Computed values

hafnium molybdenum germanide (Hf2MoGe2) (space group P4/mbm, no. 127) by GGA-PBEsol => volume 17 Å³ per atom
silver niobium sulfide (AgNbS3) (space group Cmcm, no. 63) by GGA-PBEsol => volume 18 Å³ per atom